At the DFT (r2SCAN) level, a Ba_Hf center in hafnium zirconium oxide (HfZrO4) (P2_1) (ordered alloy) shows a unpaired electrons (charge 0) of 0.0, a unpaired electrons (charge -1) of 1 and a unpaired electrons (charge -2) of 0.0.